Simulation summary

Within ωB97M-V/C-PCM//B3LYP-D4, F⁻-induced Ge–O bond scission in the GeO2 model cluster GeCl3-OGeH3 in water (microsolvated by 3 extra waters, 1 mol/L etchant, associative route) (remark: this method missed its lab check) is found to have a Gibbs energy of the fourth transition state relative to the separated reactants (Ge-O breaks, 25 °C) of 0.9 kJ/mol and a Gibbs energy of the product complex relative to the separated reactants (25 °C) of -20.2 kJ/mol. Within r2SCAN-D4/SMD//B3LYP-D4, HF2⁻-induced Si–Si cleavage of Si(SiH3)F2-SiH3 in water (cluster model for Si) (microsolvated by 3 extra waters, 1 mol/L etchant, associative route) (remark: this method missed its lab check; in ωB97M-V/SMD it lies below a neighboring minimum, so is no barrier from that side) is found to have a Gibbs energy of the fourth transition state relative to the separated reactants (2 H transfers, 25 °C) of 10.7 kJ/mol. the aqueous reaction of water with the SiO2 model cluster Si(OSiH3)2Cl-OSiH3 that breaks the Si–O bond (pure water, 3 explicit water molecules added, via the associative pathway) was studied in ωB97M-V/C-PCM//B3LYP-D4 (remark: this method missed its lab check), where its Gibbs energy of the fourth transition state relative to the separated reactants (Si-O breaks, 25 °C) equals 58.9 kJ/mol and its Gibbs energy of the product complex relative to the separated reactants (25 °C) equals 33.1 kJ/mol. Within PBE0-D3(BJ)/SMD//B3LYP-D4, the scission of the Si-N bond of Si(NH2)(OH)2-N(SiH3)2 (a Si3N4 model cluster) by OH⁻ in aqueous solution (microsolvated by 3 extra waters, 1 mol/L etchant, associative route) (remark: this method missed its lab check) is found to have a Gibbs energy of the fourth transition state relative to the separated reactants (Si-N breaks, 25 °C) of 45.4 kJ/mol and a Gibbs energy of the product complex relative to the separated reactants (25 °C) of -24.6 kJ/mol. Within PBE0-D3(BJ)/SMD//B3LYP-D4, the aqueous cleavage of the Si-N bond of Si(SiH3)(NH2)2-NHSiH3 (a cluster model of silicon-rich nitride) by acid hydrolysis with H3O⁺ (3 further explicit waters, etchant at 1 mol/L, associative path) (remark: this method missed its lab check; no saddle was found, so a constrained structure stands in for it) is found to have a Gibbs energy of the fourth transition state relative to the separated reactants (Si-N breaks, 25 °C) of -32.0 kJ/mol. the aqueous cleavage of the Zn-O bond of Zn(OH)(H2O)2-OGa(OH)2(H2O) (a cluster model of an oxide of In, Ga, Zn or Sn, such as IGZO or ITO) by oxalic acid (3 additional explicit water molecules, 1 M etchant, pathway in which the metal first binds the incoming group) was studied in ωB97M-V/SMD//B3LYP-D4 (remark: this method missed its lab check; includes the metal's uptake of water; the metal may hold too few waters; forms with a further bridge, which can be much lower, were left out), where its Gibbs energy of the fourth transition state relative to the separated reactants (Zn-O breaks, 25 °C) equals -47.3 kJ/mol and its Gibbs energy of the product complex relative to the separated reactants (25 °C) equals -67.2 kJ/mol. the aqueous cleavage of the Si-N bond of Si(NH2)F2-NHSiH3 (a cluster model of silicon nitride) by water (helped by H3PO4) (3 further explicit waters, etchant at 1 mol/L, associative path) was studied in r2SCAN-D4/SMD//B3LYP-D4 (remark: this method missed its lab check; in ωB97M-V/SMD it lies below a neighboring minimum, so is no barrier from that side), where its Gibbs energy of the fourth transition state relative to the separated reactants (H transfer, 25 °C) equals -65.6 kJ/mol and its Gibbs energy of the seventh transition state relative to the separated reactants (H transfer, 25 °C) equals -64.6 kJ/mol. the silicon nitride wet-etch step in which water, aided by H3PO4, cleaves the Si-N bond of the model cluster Si(NH2)F2-NH2 in aqueous solution (microsolvated by 3 extra waters, 1 mol/L etchant, associative route) was studied in PBE0-D3(BJ)/SMD//B3LYP-D4 (remark: this method missed its lab check; in ωB97M-V/SMD it lies below a neighboring minimum, so is no barrier from that side), where its Gibbs energy of the fourth transition state relative to the separated reactants (H transfer, 25 °C) equals -85.5 kJ/mol.